PET-MAD-S 1.6 (machine-learned potential) run on F6HgK2 in Fm-3m, no. 225 finished: ΔHf = -1.97 eV per atom
PBEsol run on Ag3In3Ni4 in P2/m, no. 10 finished: electronic density of states near the Fermi level (within about 0.2 eV) = 0.564 states/eV per atom, isotropic shear modulus μ (Hill approximation) = 32.55 GPa, Young's modulus (Voigt–Reuss–Hill average) = 89.37 GPa, VRH Poisson's ratio = 0.373, polycrystalline longitudinal sound velocity = 4.186 km/s, shear sound speed (polycrystalline) = 1.886 km/s